Task: estimate the r²SCAN result for ZnCuNiV (space group P4mm) (remark: The state that began with all its spins parallel has lost its moments, and lies 44 meV per spin above this order in r2SCAN, which is far less than parallel spins do in the model. So its spins don't follow the model, and none of these values can be relied on).
Answer: maximum spin-wave velocity 46 km/s

Task: estimate the r²SCAN result for AlFeW (space group I4mm).
Answer: maximum spin-wave velocity 95 km/s and min. magnon speed 36 km/s

Task: estimate the r²SCAN result for Ga2Y4S (space group C2/m).
Answer: maximum spin-wave velocity 37 km/s and min. magnon speed 25 km/s

Q: What does r²SCAN give for Co2Zr2Sc (space group P4/mbm)?
A: The maximum spin-wave velocity is 160 km/s.

Task: estimate the r²SCAN result for Fe2Mg3Sc2 (space group Cmmm).
Answer: maximum spin-wave velocity 32 km/s and min. magnon speed 25 km/s

Task: estimate the r²SCAN result for Ti6MoRu (space group I4/mmm) (remark: The state that began with all its spins parallel has lost its moments, and lies 39 meV per spin above this order in r2SCAN, which is far less than parallel spins do in the model. So its spins don't follow the model, and none of these values can be relied on).
Answer: maximum spin-wave velocity 56 km/s

Q: What does r²SCAN give for GaMnB (space group Cmmm) (remark: With all its spins parallel, the crystal lies 8.3 meV per spin above this order in r2SCAN, which is far less than in the model. So its spins don't follow the model, and none of these values can be relied on)?
A: The maximum spin-wave velocity is 25 km/s and the min. magnon speed is 8.7 km/s.

Task: estimate the r²SCAN result for FeSc2 (space group C2/m).
Answer: maximum spin-wave velocity 34 km/s and min. magnon speed 16 km/s

Task: estimate the r²SCAN result for MnMoVTi (space group P4mm).
Answer: maximum spin-wave velocity 50 km/s

Q: What does r²SCAN give for VCoAs (space group Pnma)?
A: The maximum spin-wave velocity is 61 km/s and the min. magnon speed is 25 km/s.

Q: What does r²SCAN give for MnNaP (space group P4/nmm)?
A: The maximum spin-wave velocity is 38 km/s.

Task: estimate the r²SCAN result for LaFeCoSi2 (space group I-4m2).
Answer: maximum spin-wave velocity 39 km/s

Task: estimate the r²SCAN result for Ga3Co2V (space group P4/mmm) (remark: The state that began with all its spins parallel has moments of quite other sizes and reversed spins on V, and lies 45 meV per spin above this order in r2SCAN, which is far less than spins in those directions do in the model. So its spins don't follow the model, and none of these values can be relied on).
Answer: maximum spin-wave velocity 190 km/s

Task: estimate the r²SCAN result for beta-MnNaO2.
Answer: maximum spin-wave velocity 21 km/s

Task: estimate the r²SCAN result for CoZnGa (space group Pmmm) (remark: The state that began with all its spins parallel has lost its moments, and lies 36 meV per spin above this order in r2SCAN, which is far less than parallel spins do in the model. So its spins don't follow the model, and none of these values can be relied on).
Answer: maximum spin-wave velocity 310 km/s